DFT results

(ClO2)ClO4 (#1) / diffusion Monte Carlo on cohesion (with LDA's fixed nodes, against r2SCAN+rVV10) / ΔE_coh (DMC − DFT) -0.34 eV/atom
SrBe2P2 (#164) / diffusion Monte Carlo on cohesion (with LDA's fixed nodes, against r2SCAN) / ΔE_coh (DMC − DFT) -0.27 eV/atom
LiScO2 (#141) / diffusion Monte Carlo on cohesion (with LDA's fixed nodes, against r2SCAN) / ΔE_coh (DMC − DFT) -0.04 eV/atom
Be6As3P (#137) / diffusion Monte Carlo on cohesion (with LDA's fixed nodes, against r2SCAN) / ΔE_coh (DMC − DFT) -0.28 eV/atom
Ca4Sb2Te (I-42d) / diffusion Monte Carlo on cohesion (with LDA's fixed nodes, against r2SCAN+rVV10) / ΔE_coh (DMC − DFT) -0.31 eV/atom
Be3As2 (#122) / diffusion Monte Carlo on cohesion (with LDA's fixed nodes, against r2SCAN+rVV10) / ΔE_coh (DMC − DFT) -0.40 eV/atom
zinc blende BP / diffusion Monte Carlo on cohesion (with LDA's fixed nodes, against r2SCAN+rVV10) / ΔE_coh (DMC − DFT) -0.23 eV/atom
scheelite-type RbIO4 / diffusion Monte Carlo on cohesion (with LDA's fixed nodes, against r2SCAN+rVV10) / ΔE_coh (DMC − DFT) -0.19 eV/atom
CaC2 (I4/mmm) / diffusion Monte Carlo on cohesion (with LDA's fixed nodes, against r2SCAN) / ΔE_coh (DMC − DFT) -0.05 eV/atom
Sb2O5 (#15) / diffusion Monte Carlo on cohesion (with LDA's fixed nodes, against r2SCAN) / ΔE_coh (DMC − DFT) 0.15 eV/atom
Te2S (#5) / diffusion Monte Carlo on cohesion (with LDA's fixed nodes, against r2SCAN+rVV10) / ΔE_coh (DMC − DFT) -0.25 eV/atom
berlinite (AlPO4) / diffusion Monte Carlo on cohesion (with LDA's fixed nodes, against r2SCAN) / ΔE_coh (DMC − DFT) 0.04 eV/atom